[r2SCAN ΔSCF] zinc-blende CdTe, Vac_Cd–Vac_Te complex, charge 0, atom: Cd with 4 Te at 2.79 to 2.87 Å, 4.5 Å from the defect (remark: such values missed their lab check, which had only other elements): Cd 3d core-electron binding energy shift (ΔCEBE) relative to the pristine lattice = -0.25 eV, Cd 3d initial-state CLS vs. defect-free bulk = -0.26 eV, core-hole screening component of the cadmium 3d XPS chemical shift vs. the defect-free crystal = 0.01 eV